According to r2SCAN on r2SCAN+rVV10 geometries, a surface O atom (bonded to 2 H and Hf; donating an H bond to O; 0.1 Å above the adsorbate-free surface's top heavy atom) beside intact adsorbed SnCl4 on hydroxylated m-HfO2(-111) slab with 2.3 singly coordinated and 2.3 bridge-bonded OH groups per nm² of surface (coverage 0.76 × 10¹⁴ cm⁻²) (remark: a bond of the surface opens) has a Bader charge of O (ground state) of -1.35 e and a Bader charge of O (with the core hole, counting its charge) of -0.88 e. According to r2SCAN on r2SCAN+rVV10 geometries, a surface O atom (bonded to H and 2 Ti; level with the adsorbate-free surface's top heavy atom) beside reacted HCOOH (split into CHO2 (on Ti) and H (on O)) on bare (110) surface of rutile TiO2 (coverage 0.87 × 10¹⁴ cm⁻²) (remark: other products may be lower) has a Bader charge of O (ground state) of -1.27 e and a Bader charge of O (with the core hole, counting its charge) of -0.80 e. According to DFT (r2SCAN), a complex of zirconium-site scandium and zirconium-site silicon in monoclinic ZrO2 (space group #14) (defect charge of -1) has a Bader charge of O (one atom 1.2 Å from the defect's centre) of -1.47 e, a Bader charge of O (one atom 1.4 Å from the defect's centre) of -1.50 e, a Bader charge of O (one atom 2.4 Å from the defect's centre) of -1.35 e, a Bader charge of O (one atom 2.5 Å from the defect's centre, the lower in value of 2 sorts there) of -1.50 e, a Bader charge of O (one atom 2.5 Å from the defect's centre, the higher in value of 2 sorts there) of -1.31 e and a Bader charge of O (one atom 2.9 Å from the defect's centre, the lower in value of 2 sorts there) of -1.51 e.